{"compound": "CrSiTe3", "system": "sheet", "method": "PBE", "electron affinity [eV]": 4.45}
{"compound": "InSbSTe2", "system": "2D sheet", "method": "LDA", "remark": "doubtful", "electron affinity [eV]": 5.62}
{"compound": "molybdenum(IV) selenide", "system": "2D sheet", "method": "PBE", "electron affinity [eV]": 3.87}
{"compound": "WSeTe", "system": "2D sheet", "method": "r²SCAN", "remark": "doubtful", "electron affinity [eV]": 3.09}
{"compound": "cadmium dichloride", "system": "2D sheet", "method": "PBEsol+D3", "electron affinity [eV]": 3.85}
{"compound": "dithallium oxide", "system": "2D sheet", "method": "LDA", "electron affinity [eV]": 4.28}
{"compound": "PtSe2", "system": "sheet", "method": "LAK", "electron affinity [eV]": 4.36}
{"compound": "BiAs2SbSe3Te3", "system": "2D sheet", "method": "rev-vdW-DF2", "remark": "doubtful", "electron affinity [eV]": 4.75}
{"compound": "Sb2Te3", "system": "sheet, +4% uniaxial strain in its plane, at right angles to a shortest lattice vector, other dimensions held", "method": "PBE", "electron affinity [eV]": 3.98}
{"compound": "W3S5Se", "system": "2D sheet, +1.5% uniaxial strain along the shortest lattice vector", "method": "PBE", "remark": "doubtful", "electron affinity [eV]": 3.81}
{"compound": "AgPb4O4Cl", "system": "sheet, -0.5% biaxial strain in its plane", "method": "PBE", "electron affinity [eV]": 2.81}
{"compound": "HfSnS2Se2", "system": "2D sheet", "method": "HSE06", "electron affinity [eV]": 6.18}
{"compound": "ordered W0.5Mo0.5S2", "system": "2D sheet", "method": "PBEsol", "electron affinity [eV]": 4.05}
{"compound": "BiSbS3", "system": "2D sheet", "method": "PBEsol", "remark": "doubtful", "electron affinity [eV]": 5.35}
{"compound": "MgPbO2", "system": "2D sheet, ε_biax = -1.5% in plane", "method": "PBE0@PBE", "remark": "doubtful", "electron affinity [eV]": 0.94}
{"compound": "ZrSnS4", "system": "2D sheet, ε_biax = -1% in plane", "method": "PBE", "electron affinity [eV]": 6.28}